First-principles data

[DD-RSH-CAM] zinc-blende ZnS (F-43m, No. 216), point defect H_i: nearest-neighbour H–S distance, charge state +1 = 1.34 Å, nearest-neighbour H–Zn distance, charge state -1 = 1.84 Å